Within HSE, Mg3Te4O11 (P-1, no. 2) is found to have a calculated minimum vertical gap between the valence and conduction bands of 4.28 eV, a bandgap calculated with spin–orbit coupling (SOC) of 4.15 eV and a calculated direct band gap with SOC of 4.26 eV.
ScNbW4 (F-43m, no. 216) was studied in r²SCAN, where its ωp equals 4.55 eV, its √⟨v_F²⟩ equals 6.47 ×10⁵ m/s and its resistivity–mean free path product (ρλ) equals 16.6 ×10⁻¹⁶ Ω m².
BiMnS2Br (C2/m, no. 12) was studied in r²SCAN, where its S 3p-band center vs. VBM (occupied states) equals -2.90 eV, its 4p-projected electron count per Br site in the occupied bands equals 5.6 and its Br 4p-band center vs. VBM (occupied states) equals -2.87 eV.
Within HSE, Cs2TlNiOF5 (I4mm, no. 107) is found to have a calculated minimum vertical gap between the valence and conduction bands of 2.94 eV and a bandgap calculated with spin–orbit coupling (SOC) of 2.93 eV.